LiUO<sub>3</sub> [R3c] / HSE06 / calculated band gap 3.7 eV
SrAu3Ga4 [P4/mmm], (111) surface / r²SCAN / work function φ 4.0 eV
AgInI<sub>4</sub> [I-4] / DD-RSH-CAM with spin-orbit coupling / calculated band gap 3.5 eV
Rb2HfF6 [P-3m1] / r²SCAN / magnetic moment per atom 0.0 Bohr magnetons per atom
LiCN [Pnma] / diffusion Monte Carlo on cohesion (with LDA's fixed nodes) / DMC cohesive energy 5.045 eV per atom
Na<sub>2</sub>MgCl<sub>4</sub> [Pbam], (101)-oriented surface / r²SCAN / surface energy per unit area 0.3 J m-2
antiperovskite Co<sub>3</sub>PdN / r²SCAN / heat of formation 0.0 eV per atom
CaB<sub>2</sub>C<sub>6</sub> [Fmm2] / HSE06 / calculated E<sub>g</sub> (direct) 1.02 eV
LuNiGa [Pnma], (210)-oriented surface, without spin polarization / r²SCAN / surface energy per unit area 1.5 J m-2
IrGe<sub>4</sub> [P3<sub>1</sub>21] / r²SCAN+rVV10 / magnetic moment per atom 0.0 Bohr magnetons per atom
Mg<sub>5</sub>Se<sub>4</sub>S [Immm], (103)-oriented surface / r²SCAN / surface energy per unit area 0.5 J m-2
Pr<sub>4</sub>CuS<sub>3</sub> [I4/mmm] / r²SCAN / V/N 25 Å^3/atom
Zr5S2 [C2/c], (20-1) surface / r²SCAN / surface energy per unit area 1.4 J m-2
InGeTe [R-3m] / r²SCAN+rVV10 / compression modulus 29 GPa
Ba<sub>2</sub>Bi<sub>2</sub>O<sub>5</sub> [P2<sub>1</sub>/c] / r²SCAN / magnetic moment per atom 0.0 Bohr magnetons per atom
V<sub>3</sub>Si<sub>2</sub>O<sub>8</sub> [Cmce] / HSE06 / calculated band gap 1.8 eV